* amorphous oxide of In and Ga in the atomic ratio 1:2, In atom (neighbours O at 2.06, 2.12, 2.13 and 2.31 Å; nearest metal Ga at 3.11 Å; 2.02 Å from the defect) with the most spin in its sphere at an O vacancy (charge +1; the missing O was bonded to 1 In and 2 Ga; nearest metals Ga at 2.0 Å, In at 2.0 Å, Ga at 2.5 Å, Ga at 3.0 Å and Ga at 3.4 Å): LAK on r2SCAN geometries (remark: not checked against measurements; a learned potential made the glass; the isotropic part lacks core polarization; this form is never the stable one in HSE06) A_iso(¹¹⁵In) 3317 MHz, ¹¹⁵In hyperfine interaction along the principal axis of weakest coupling 3226 MHz, ¹¹⁵In hyperfine coupling tensor principal component (intermediate in magnitude) 3231 MHz, principal value of A(¹¹⁵In) with the largest magnitude 3494 MHz
* pristine (001) facet of m-HfO2, surface O atom (bonded to Hf, and to N of the adsorbate; 0.4 Å above the adsorbate-free surface's top heavy atom; one of 2 alike) beside reacted NF3 (split into N (on O) and 3 × F (on Hf)), coverage 0.95 per nm²: r2SCAN ΔSCF on r2SCAN+rVV10 geometries (remark: its lab check passed, but had no case like this; the surface is metastable, as it has a lower form; other products may be lower; less sure, as electrons probably drifted into a level that the hole pulls down) O 1s core ionization energy (relative to the vacuum level of the surface with no adsorbate, calibrated using one experimental peak) 538.59 eV, O 1s binding energy shift relative to the substrate peak 2.54 eV, O 1s XPS shift due to final-state effects, measured from the substrate's own peak 0.71 eV
* bare Ag(111), ordered monolayer of the phosphonic acid C11H25O4P (R-PO(OH)2 → RPO3H* + ½ H2, R = 11-hydroxyundecyl), 3.97 molecules per nm², 2 per cell: rev-vdW-DF2 (remark: this kind of calculation missed its lab check; such tilts were far too large) avg. tail tilt vs. surface normal 45.5 degrees
* hydrogen interstitial (H_i) in amorphous In-W oxide with In:W = 5:1, Fermi level at the conduction band minimum, against ½H2: HSE06 hybrid DFT (remark: a learned potential made the glass; not checked against measurements; single trapped electrons weren't searched, and may be lower in hybrids) spread (σ) between samples of the formation energy at the lowest-energy site, charge state +1 0.15 eV, standard deviation among samples of the energy of formation at the energetically most favourable site for charge -1, considering only hydridic H at charge -1 0.05 eV
* NiAl in Pm-3m, under a constant hydrostatic tension of 2 GPa, in shear on (110) along [001], other stresses relaxed, stress and strain counted from the hydrostatic state: r2SCAN meta-GGA (remark: past the first instability in r2SCAN) lowest phonon frequency at 21% shear strain (small-supercell wavevectors, translational modes excluded, negative if imaginary) -1.62 THz
* Ir in place of one Si atom 5.1 Å below the Si/Ti-terminated Ti5Si3(0001) surface: rev-vdW-DF2 (remark: this method missed its lab check on pure metals; run without spin, though it may be magnetic) ΔE_sub (Ir from Ir(s), Si to Si(s)) 0.73 eV
* amorphous oxide of In and Zn in the atomic ratio 2:1, O atom (of a hydroxyl; neighbours Zn at 2.03 Å (which has 4 O), In at 2.17 Å (6 O), In at 2.40 Å (6 O); H at 1.000 Å; 1.0 Å from the defect) at two interstitial H from a split H2 (charge 0; as one H on metal and a hydroxyl; the metals nearest to either H are Zn at 1.6 Å, Zn at 2.4 Å, In at 2.5 Å, Zn at 2.6 Å and In at 2.7 Å): HSE06 ΔSCF on r2SCAN geometries (remark: a learned potential made the glass) oxygen 1s core-level binding energy minus its mean value in the film without defects 1.72 eV
* CHOH* on Ir(111) at an acac precoverage of 1.9 nm⁻², 1.61 nm² cell, acac: acetylacetonate: r2SCAN+rVV10//rev-vdW-DF2 (remark: the same calculation in rev-vdW-DF2 missed its lab check on clean surfaces) ΔE_form with CH4, H2O and H2 gases as the energy reference 0.90 eV
* layered hexagonal GaN alloyed with Mg and Zr (16.7% and 16.7% of the cation sublattice, respectively), flat layers imposed, clamped to the wurtzite phase's (0001) plane at +2% biaxial strain, one quasi-random Ga32Mg8Zr8N48 cell: r2SCAN meta-GGA (remark: not checked against measurements) a-axis lattice constant 3.359 Å, lattice constant c 4.778 Å
* bare AlN(10-10), recoil ejection of Al from the surface, kick 25° from the outward normal at a random open azimuth to the Al atom, which has 3 Al-N bonds to the surface and lies 0.21 Å below the highest atom, 0.93 nm² cell at 0 K: HSE06 on r2SCAN geometries (remark: not checked against measurements) ΔE for removal of neutral Al to infinity (all atoms frozen) 11.79 eV
* gaseous Ir(C2H5)Cl3I: ωB97M-V//ωB97X-D3(BJ) (remark: strong spin-orbit coupling is left out) E_T − E_S 12.1 kJ mol⁻¹
* Zr(CH3O)(CH3) at Al-terminated ZrAl3(110) (D0₂₃ phase): RPBE//rev-vdW-DF2 (remark: the same calculation in rev-vdW-DF2 missed its lab check) formation energy referenced to solid Zr and gas-phase CH4, H2O and H2 0.07 eV
* clean wurtzite ZnO(10-10), ordered monolayer of the amine C6H7N (R-NH2 → RNH2*, R = phenyl), 2.39 molecules per nm², 2 per cell: BEEF-vdW on rev-vdW-DF2 geometries (remark: this kind of calculation missed its lab check; such changes were mostly too negative) change in work function after coating, taken as the vacuum-level step with band bending neglected -1.52 eV
* initially bare GaN(10-10) surface at HBr coverage of 9.1 nm⁻², 0.99 nm² cell: HSE06//r2SCAN+rVV10 (remark: a rebuilt layer, which a real surface needn't reach) vacuum level shift relative to the unmodified surface, referenced to the electrostatic potential deep in the slab 1.97 eV
* reaction Sc(Me-amd)3* → Sc(CH3NC(CH3)NCH2)(Me-amd)2* + H* on Sc/Si-terminated ScSi(010) (axes c < a < b), Me-amd: N,N'-dimethylacetamidinate: optB88-vdW//rev-vdW-DF2 (remark: the same calculation in rev-vdW-DF2 missed its lab check) forward activation barrier from the adsorbed reactant 1.13 eV, E_a,app (from the gas-phase reactant) -3.18 eV
* gas-phase ion-pair formation e⁻ + SbMe2(tBu) → SbMe(tBu)⁺ + CH3⁻ + e⁻: B2GP-PLYP-D3(BJ)//ωB97X-D3(BJ) (remark: not checked against measurements) minimum energy thermochemically required for the reaction at 0 K 9.69 eV